Calculated properties

Crystal, Symmetry, System, Functional, Remark, Result
TaNb2C3, P-6m2, -, GGA-PBEsol, -, electronic DOS in a window of about ±0.4 eV centered on the Fermi energy 0.424 states/eV per atom
VNbO₄, No. 51, -, DFT-LDA, -, electronic DOS in a window of about ±0.4 eV centered on the Fermi energy 0.447 states/eV per atom; spin polarization ratio near the Fermi energy 42.20 %; highest spin moment of any atom 1.409 μB
HfSi, No. 63, -, DFT-LDA, -, electronic DOS in a window of about ±0.4 eV centered on the Fermi energy 0.370 states/eV per atom
Hf2Zr3TiN6, P3m1, -3.6% biaxial strain in the (0001) plane, WC, -, electronic DOS in a window of about ±0.4 eV centered on the Fermi energy 0.319 states/eV per atom
FeNiSn₂, No. 191, -, PW91, -, electronic DOS in a window of about ±0.4 eV centered on the Fermi energy 0.669 states/eV per atom; spin polarization ratio near the Fermi energy -13.07 %; highest spin moment of any atom 2.026 μB
HfZr₂Ta₅Si₄, No. 35, -, GGA-PBEsol, -, electronic DOS in a window of about ±0.4 eV centered on the Fermi energy 0.562 states/eV per atom
NiRu₃Si₈, No. 221, constrained to the Co₃NiSi₈ lattice, GGA-PBE, -, electronic DOS in a window of about ±0.4 eV centered on the Fermi energy 0.389 states/eV per atom
Hf₆C₅, No. 12, -, GGA-PBEsol, -, electronic DOS in a window of about ±0.4 eV centered on the Fermi energy 0.229 states/eV per atom
NaGe₅, No. 113, -, GGA-PBEsol, -, electronic DOS in a window of about ±0.4 eV centered on the Fermi energy 0.200 states/eV per atom
BaCuF₄, No. 36, -, r²SCAN, -, electronic DOS in a window of about ±0.4 eV centered on the Fermi energy 0.325 states/eV per atom
Zr₂WMoS₈, No. 6, +3% biaxial strain parallel to (001), PBE+D3(BJ), -, electronic DOS in a window of about ±0.4 eV centered on the Fermi energy 0.578 states/eV per atom; E_strained − E_unstrained 21.42 meV atom⁻¹; average in-plane stress (σ_xx + σ_yy)/2 (tensile > 0) 5.883 GPa
HfSnSe₄, No. 74, -, GGA-PBEsol, -, electronic DOS in a window of about ±0.4 eV centered on the Fermi energy 0.244 states/eV per atom
In₃Cu₅O₄, No. 8, -3% biaxial strain parallel to (010), DFT-LDA, "doubtful: the average over energy may be far from the value at the Fermi level itself, and can even change the other way", electronic DOS in a window of about ±0.4 eV centered on the Fermi energy 0.188 states/eV per atom
Hf₃CN₂, No. 10, -, PBE+SOC, -, electronic DOS in a window of about ±0.4 eV centered on the Fermi energy 0.249 states/eV per atom
GaSn11, Cm, -1.6% biaxial strain in the (001) plane, GGA-PBEsol, -, electronic DOS in a window of about ±0.4 eV centered on the Fermi energy 0.467 states/eV per atom; average in-plane stress (σ_xx + σ_yy)/2 (tensile > 0) -1.339 GPa
CrAl2N3, Pmmn, -, GGA-PBE, not the ground state; doubtful, electronic DOS in a window of about ±0.4 eV centered on the Fermi energy 0.196 states/eV per atom; spin polarization ratio near the Fermi energy 46.23 %